Simulation summary

r²SCAN gives GaB2As3 (P63mc) (-1% biaxial strain parallel to (0001)) a cell parameter a of 3.529 angstrom, a unit-cell edge length c of 18.05 angstrom, a ρ_calc of 5.393 g cm⁻³, a mean distance to the closest neighbouring atom of 2.134 angstrom, a shortest As nearest-neighbour distance of 2.076 angstrom and a longest As–neighbour distance in the first coordination sphere of 2.426 angstrom.